Computed values

Formula & Space group & Functional & Result \\
\hline
RhTa3Ti2 & C2/m & DFT (r2SCAN) & interband imaginary permittivity ε″ at 0.5 eV 101; interband imaginary permittivity ε″ at 0.75 eV 65; interband imaginary permittivity ε″ at 1 eV 49; interband imaginary permittivity ε″ at 1.25 eV 41; interband imaginary permittivity ε″ at 1.5 eV 35; interband imaginary permittivity ε″ at 2 eV 25 \\
ZrPdAgIn & F-43m & DFT (r2SCAN) & interband imaginary permittivity ε″ at 3 eV 11; interband imaginary permittivity ε″ at 5 eV 12 \\
CrPdRh2 & P4/mmm & DFT (r2SCAN) & interband imaginary permittivity ε″ at 3 eV 19; interband imaginary permittivity ε″ at 5 eV 5.9 \\
AgBi2Pd8 & C2/m & DFT (r2SCAN) & interband imaginary permittivity ε″ at 3 eV 11; interband imaginary permittivity ε″ at 5 eV 6.1 \\
HoOs2 & P63/mmc & DFT (r2SCAN) & interband imaginary permittivity ε″ at 0.5 eV 78; interband imaginary permittivity ε″ at 0.75 eV 61; interband imaginary permittivity ε″ at 1 eV 47; interband imaginary permittivity ε″ at 1.25 eV 34; interband imaginary permittivity ε″ at 1.5 eV 37; interband imaginary permittivity ε″ at 2 eV 35 \\
TiWMn2 & P4/mmm & DFT (r2SCAN) & interband imaginary permittivity ε″ at 0.5 eV 7.5; interband imaginary permittivity ε″ at 0.75 eV 5.7; interband imaginary permittivity ε″ at 1 eV 14; interband imaginary permittivity ε″ at 1.25 eV 25; interband imaginary permittivity ε″ at 1.5 eV 37; interband imaginary permittivity ε″ at 2 eV 49 \\
MgNi9Ta2 & P4/mmm & DFT (r2SCAN) & interband imaginary permittivity ε″ at 0.5 eV 8.4; interband imaginary permittivity ε″ at 0.75 eV 19; interband imaginary permittivity ε″ at 1 eV 38; interband imaginary permittivity ε″ at 1.25 eV 47; interband imaginary permittivity ε″ at 1.5 eV 56; interband imaginary permittivity ε″ at 2 eV 39 \\
BaCa2Zn & I4/mmm & DFT (r2SCAN) & interband imaginary permittivity ε″ at 3 eV 4.3; interband imaginary permittivity ε″ at 5 eV 3.6 \\
Ca2Cu2As3 & Cmcm & DFT (r2SCAN) & interband imaginary permittivity ε″ at 3 eV 12; interband imaginary permittivity ε″ at 5 eV 8.5 \\
cobalt & Im-3m & DFT (r2SCAN) & interband imaginary permittivity ε″ at 3 eV 18; interband imaginary permittivity ε″ at 5 eV 4.0 \\
InPt6Sn & P4/mmm & DFT (r2SCAN) & interband imaginary permittivity ε″ at 0.5 eV 13; interband imaginary permittivity ε″ at 0.75 eV 25; interband imaginary permittivity ε″ at 1 eV 33; interband imaginary permittivity ε″ at 1.25 eV 31; interband imaginary permittivity ε″ at 1.5 eV 44; interband imaginary permittivity ε″ at 2 eV 41 \\
BiPd6Sb & Pmma & DFT (r2SCAN) & interband imaginary permittivity ε″ at 0.5 eV 102; interband imaginary permittivity ε″ at 0.75 eV 63; interband imaginary permittivity ε″ at 1 eV 42; interband imaginary permittivity ε″ at 1.25 eV 31; interband imaginary permittivity ε″ at 1.5 eV 24; interband imaginary permittivity ε″ at 2 eV 18 \\
InRu2Sc2 & Immm & DFT (r2SCAN) & interband imaginary permittivity ε″ at 0.5 eV 40; interband imaginary permittivity ε″ at 0.75 eV 30; interband imaginary permittivity ε″ at 1 eV 29; interband imaginary permittivity ε″ at 1.25 eV 33; interband imaginary permittivity ε″ at 1.5 eV 28; interband imaginary permittivity ε″ at 2 eV 21 \\
FeIrSc & Imma & DFT (r2SCAN) & interband imaginary permittivity ε″ at 0.5 eV 49; interband imaginary permittivity ε″ at 0.75 eV 50; interband imaginary permittivity ε″ at 1 eV 40; interband imaginary permittivity ε″ at 1.25 eV 28; interband imaginary permittivity ε″ at 1.5 eV 29; interband imaginary permittivity ε″ at 2 eV 25 \\
CSbZr2 & R-3m & DFT (r2SCAN) & interband imaginary permittivity ε″ at 0.5 eV 48; interband imaginary permittivity ε″ at 0.75 eV 41; interband imaginary permittivity ε″ at 1 eV 35; interband imaginary permittivity ε″ at 1.25 eV 19; interband imaginary permittivity ε″ at 1.5 eV 14; interband imaginary permittivity ε″ at 2 eV 17 \\
AsLaNi & P-6m2 & DFT (r2SCAN) & interband imaginary permittivity ε″ at 3 eV 9.4; interband imaginary permittivity ε″ at 5 eV 8.0 \\
Ni8Ga2P & Immm & DFT (r2SCAN) & interband imaginary permittivity ε″ at 3 eV 9.2; interband imaginary permittivity ε″ at 5 eV 7.4 \\
Co2PtSe4 & Fd-3m & DFT (r2SCAN) & interband imaginary permittivity ε″ at 3 eV 11; interband imaginary permittivity ε″ at 5 eV 3.1 \\
AlMn2Ti3 & P4/mmm & DFT (r2SCAN) & interband imaginary permittivity ε″ at 3 eV 25; interband imaginary permittivity ε″ at 5 eV 8.3 \\
InMg4Sn & P4/mmm & DFT (r2SCAN) & interband imaginary permittivity ε″ at 3 eV 20; interband imaginary permittivity ε″ at 5 eV 3.3 \\
Al3Ba2Si2 & C2/m & DFT (r2SCAN) & interband imaginary permittivity ε″ at 0.5 eV 16; interband imaginary permittivity ε″ at 0.75 eV 16; interband imaginary permittivity ε″ at 1 eV 12; interband imaginary permittivity ε″ at 1.25 eV 14; interband imaginary permittivity ε″ at 1.5 eV 15; interband imaginary permittivity ε″ at 2 eV 17 \\
AuNpN & P4/nmm & DFT (r2SCAN) & interband imaginary permittivity ε″ at 3 eV 10; interband imaginary permittivity ε″ at 5 eV 8.9 \\
IrSeY2 & R-3m & DFT (r2SCAN) & interband imaginary permittivity ε″ at 3 eV 8.6; interband imaginary permittivity ε″ at 5 eV 7.9 \\
B4La2PtRh4 & Fmmm & DFT (r2SCAN) & interband imaginary permittivity ε″ at 0.5 eV 38; interband imaginary permittivity ε″ at 0.75 eV 25; interband imaginary permittivity ε″ at 1 eV 24; interband imaginary permittivity ε″ at 1.25 eV 27; interband imaginary permittivity ε″ at 1.5 eV 22; interband imaginary permittivity ε″ at 2 eV 17 \\
TiTa2V2B6 & Cmmm & DFT (r2SCAN) & interband imaginary permittivity ε″ at 0.5 eV 53; interband imaginary permittivity ε″ at 0.75 eV 47; interband imaginary permittivity ε″ at 1 eV 41; interband imaginary permittivity ε″ at 1.25 eV 32; interband imaginary permittivity ε″ at 1.5 eV 27; interband imaginary permittivity ε″ at 2 eV 19 \\
Mg2ZrIr & F-43m & DFT (r2SCAN) & interband imaginary permittivity ε″ at 0.5 eV 34; interband imaginary permittivity ε″ at 0.75 eV 22; interband imaginary permittivity ε″ at 1 eV 11; interband imaginary permittivity ε″ at 1.25 eV 6.9; interband imaginary permittivity ε″ at 1.5 eV 10; interband imaginary permittivity ε″ at 2 eV 21 \\
CuMg6CoO8 & P4/mmm & r2SCAN+U & interband imaginary permittivity ε″ at 0.5 eV 2.3; interband imaginary permittivity ε″ at 0.75 eV 1.5; interband imaginary permittivity ε″ at 1 eV 0.74; interband imaginary permittivity ε″ at 1.25 eV 0.53; interband imaginary permittivity ε″ at 1.5 eV 1.0; interband imaginary permittivity ε″ at 2 eV 1.2 \\
Cr4RhTa5 & P4/mmm & DFT (r2SCAN) & interband imaginary permittivity ε″ at 3 eV 23; interband imaginary permittivity ε″ at 5 eV 15 \\
Ta5Nb2Ni6 & R-3m & DFT (r2SCAN) & interband imaginary permittivity ε″ at 3 eV 18; interband imaginary permittivity ε″ at 5 eV 13 \\
NiPt3Al2 & Cmmm & DFT (r2SCAN) & interband imaginary permittivity ε″ at 0.5 eV 40; interband imaginary permittivity ε″ at 0.75 eV 38; interband imaginary permittivity ε″ at 1 eV 35; interband imaginary permittivity ε″ at 1.25 eV 32; interband imaginary permittivity ε″ at 1.5 eV 29; interband imaginary permittivity ε″ at 2 eV 31 \\
Sc2Se & P6_3/mmc & DFT (r2SCAN) & interband imaginary permittivity ε″ at 0.5 eV 6.8; interband imaginary permittivity ε″ at 0.75 eV 9.3; interband imaginary permittivity ε″ at 1 eV 13; interband imaginary permittivity ε″ at 1.25 eV 19; interband imaginary permittivity ε″ at 1.5 eV 15; interband imaginary permittivity ε″ at 2 eV 11 \\
CuPt4Sb3Y2 & P-4m2 & DFT (r2SCAN) & interband imaginary permittivity ε″ at 3 eV 12; interband imaginary permittivity ε″ at 5 eV 7.4 \\